Simulation summary

Within r²SCAN+rVV10, the band of the bend of OH bonded to two Zn (the lower in wavenumber of 2 such; one mode per cell) at the reacting site after the step O-H* + O-SiH2(NEt2)* → (O)2SiH2* + HNEt2 (earlier: SiH2(NEt2)2 binds at O-H and loses NEt2 as HNEt2) on amorphous InGaZnO₄ with 6.9 OH/nm² (lateral cell size 1.2 nm²) (remark: not checked against measurements; one small patch, and a learned potential made the glass; the product may have lower forms) is found to have an IR intensity per cell from the dynamic dipole normal to the surface of 0.4 km/mol.
the reaction Ru(dmbd)(CO)3* → Ru(dmbd)(CO)2* + CO* on Al-terminated RuAl(100) precovered with 14.9 Al per nm² (1.61 nm² cell, dmbd: 2,3-dimethylbutadiene) was studied in harmonic transition-state theory on rev-vdW-DF2 (remark: this method missed its lab check on clean surfaces' barriers; the surface itself rearranges; an adsorbed state may be short-lived; the saddle has no imaginary mode on a rigid slab; the layer is metastable; the saddle is mainly another motion than the bond's breaking; may be too fast, as any rise to the separated fragments isn't counted), where its log₁₀ of the forward rate constant k_f (s⁻¹) at 200 °C equals 4.3, its log₁₀ of the forward rate constant k_f (s⁻¹) at 300 °C equals 5.8 and its log₁₀ of the forward rate constant k_f (s⁻¹) at 400 °C equals 6.8.
Within HSE06 ΔSCF on r²SCAN geometries, the F(S)-O(S) associate in molybdenite (MoS₂) [P6₃/mmc] (2H polytype, at the measured lattice, charge -1, atom: F with 2 Mo at 2.14 Å and 1 O at 2.55 Å, part of the defect) (remark: such values missed their lab check, which had only other elements) is found to have a F 1s binding energy minus that of fluorine substituting for sulfur in charge state -1 of 0.35 eV.
CHOH* on cod-precovered Ru(0001) (1.3 cod/nm²) (1.59 nm² cell, cod: 1,5-cyclooctadiene) was studied in rev-vdW-DF2 (remark: an adsorbed state may be short-lived), where its total net Bader charge summed over the adsorbate atoms equals -0.47 e, its adsorption-induced work function change equals -0.12 eV and its harmonic ν_max of the adsorbate equals 3466 cm⁻¹.
A Ga atom (bonded to 5 O; 3.38 Å from the defect) at an O vacancy holding one H (charge -1; as H on metal; the missing O was bonded to 2 In, 1 Ga and 1 Zn; nearest metals Ga at 2.1 Å, In at 2.2 Å, Zn at 2.2 Å, In at 2.4 Å and Zn at 3.2 Å) in amorphous oxide with a metal composition of In:Ga:Zn = 1:3:2 was studied in LAK on r²SCAN geometries (remark: such values missed their lab check; a learned potential made the glass; it may ionize in a larger cell; metals trap two of the electrons, and in HSE06 such forms are almost never as stable as charge +1), where its ⁷¹Ga quadrupole coupling constant (C_Q) equals 12.7 MHz.
A Cl atom (in CH3Cl2Si; bonded to Si, and to Ti of the surface; one of 2 alike) of reacted SiMeCl3 (split into CH3Cl2Si (on Ti) and Cl (on Ti)) on bare (100) face of TiN (0.86 nm⁻² coverage) was studied in PBEsol ΔSCF on r²SCAN+rVV10 geometries (remark: not checked against measurements; other products may be lower), where its core-level Cl 2p3/2 binding-energy shift (relative to Cl bonded to Si in gaseous SiMeCl3, after adding the adsorbate-free surface's work function) equals -3.66 eV.
A C atom (in C5HF4O2; bonded to 2 F and C; one of 2 alike) of reacted hexafluoroacetylacetone (enol) (split into C5HF4O2 (on Ti), 2 × F (on Ti) and H (on Ti)) on bare Ti(0001) (coverage 0.84 per nm²) was studied in r²SCAN ΔSCF on r²SCAN+rVV10 geometries (remark: not checked against measurements; other products may be lower), where its core-level C 1s binding-energy shift (relative to C bonded to 3 F and C in gaseous Hhfac, a mean over 2 such atoms, after adding the adsorbate-free surface's work function) equals -5.98 eV, its initial-state part of the C 1s shift (relative to C bonded to 3 F and C in gaseous Hhfac, a mean over 2 such atoms, after adding the adsorbate-free surface's work function) equals -2.33 eV and its final-state (screening) part of the C 1s shift (relative to C bonded to 3 F and C in gaseous Hhfac, a mean over 2 such atoms, after adding the adsorbate-free surface's work function) equals -3.65 eV.
Within PBE0-D3(BJ)//ωB97X-D3(BJ), the insertion channel of the gas-phase SiHCl + In(CH₃)₃ reaction leading to In(SiHClCH₃)(CH₃)₂ is found to have a molar reaction enthalpy Δ_rH at T = 298 K of -252.5 kJ mol⁻¹.
A Ga atom (bonded to 4 O; 2.60 Å from the defect) at interstitial H (charge -1; as a hydroxyl; nearest metals Ga at 2.4 Å, Ga at 2.6 Å, Ga at 2.6 Å, In at 2.7 Å and In at 3.4 Å) in indium gallium oxide (amorphous, 1 In per 1 Ga) was studied in LAK on r²SCAN geometries (remark: such values missed their lab check; a learned potential made the glass; metals trap two of the electrons, and in HSE06 such forms are almost never as stable as charge +1), where its ⁷¹Ga quadrupole coupling constant (C_Q) equals 20.9 MHz.
One impact of a neutral 15 eV Ar atom on Mo(110)-(2×1)-O, 0.5 ML O in threefold hollow sites (vertical incidence, aimed 0.1 Å from the highest Mo, line passing 1.77 Å from an O at z = +1.1 Å and 1.78 Å from an O at z = +1.1 Å (z up from the top), slab 0 K) was studied in r²SCAN molecular dynamics (remark: one trajectory, not a mean), where its total kinetic energy of the atoms remaining at the end of the 334 fs trajectory equals 2.99 eV, its ΔE_pot(t_end = 334 fs) equals 4.80 eV and its energy dissipated by the damping representing the surrounding solid by the end of the 334 fs run equals 1.82 eV.
B on Si's site next to P on Si's site in Si2N2O [Cmc21] (charge +1, spin 1/2, about C1 symmetry, nucleus: O with 2 Si at 1.61 to 1.65 Å, 2.69 Å from the atom with the most spin) was studied in r²SCAN on HSE06 geometries (remark: not fully relaxed; in a test radical the isotropic part was over 25% off the all-electron value), where its isotropic ¹⁷O HFCC equals -12.3 MHz and its axial component of the ¹⁷O hyperfine tensor, (A∥ − A_iso)/2 equals -4.88 MHz.
Within r2SCAN, near-interfacial O_i defect in an a-HfO₂/a-InGaZnO₄ stack (3.2 Å into the amorphous HfO2 from interface 2, bonded to 1 Hf + 1 O at charge +2, bonded to 1 Ga + 2 In + 1 Zn at charge -2) (remark: one site in one model; one charge is only metastable; the glass itself may hold the carrier; the defect moves or rebonds away from this site; its depth differs with its charge; the same calculation in HSE06 missed its lab check) is found to have a trap energy E_T − E_V for the +1/0 transition, with respect to the a-InGaZnO₄ valence band of -0.24 eV.
a free-standing (010) film of 6 cation layers cut from polar orthorhombic (Pca21) Hf0.5Zr0.5O2 (polar axis c, Hf and Zr in alternate planes, 2×1 cell, bare, doped with 2 Y for Hf and 1 O vacancy per 53 Å² cell, dopants in the outermost cation layer) was studied in PBEsol on r²SCAN+rVV10 geometries (remark: the same calculation in r2SCAN+rVV10 missed its lab check; includes a rearrangement of a face with the dopants in the middle), where its segregation energy of Y dopants from mid-film sites (negative if energetically favourable) equals 0.063 eV per Y.
Within r²SCAN+rVV10, the band of the bend of OH bonded to Si (the lower in wavenumber of 2 such; one mode per cell) at the reacting site after the step Mg-O-H* + Hf(NMe2)4 → Mg-O-Hf(NMe2)3* + HNMe2 (earlier: MgCp2 binds at O-H and loses Cp as CpH, then H2O replaces the grafted group's Cp with OH, releasing CpH) on hydroxylated (101) face of α-cristobalite SiO₂ with 4.9 OH nm⁻² present as single silanols (lateral cell size 1.6 nm²) (remark: not checked against measurements; the product may have lower forms) is found to have an IR intensity per cell from the dynamic dipole normal to the surface of 4.4 km/mol.
Within HSE06 ΔSCF on r²SCAN geometries, the O atom (of those within 4 Å) whose 1s level changes most at an O vacancy (charge +2) in amorphous In-Zn oxide (In:Zn = 1:3) (remark: not checked against measurements; a learned potential made the glass; without the cell's charged background, about 0.2 eV higher per unit of positive charge; some sites include a lasting rearrangement of the glass) is found to have an avg. ΔBE(O 1s) (34 sites, vs. mean O BE of the defect-free film) of 0.36 eV, an O 1s BE shift vs. the defect-free film's O mean (lowest of 34 sites) of -0.62 eV, a maximum ΔE_B(O 1s) over 34 sites, referenced to the mean for O in the defect-free film of 1.23 eV, an average O 1s BE shift for the 8 sites with 2 In and 2 Zn nearest neighbors (vs. the O mean in the defect-free film) of 0.32 eV, an average O 1s BE shift for the 14 sites with 1 In and 3 Zn nearest neighbors (vs. the O mean in the defect-free film) of 0.47 eV and a mean O 1s core-level binding-energy shift over the 8 sites bonded to 4 Zn (relative to the O mean in the defect-free film) of 0.42 eV.
Within DD-PBE0, H interstitial in 1:1:1 (In:Ga:Sn) amorphous In-Ga-Sn oxide (remark: a learned potential made the glass; not checked against measurements; in r2SCAN it would probably ionise first at some sites) is found to have a spread (1σ) over sites in the smallest single-hop diffusion barrier of H among the cations, charge state -1 of 0.27 eV.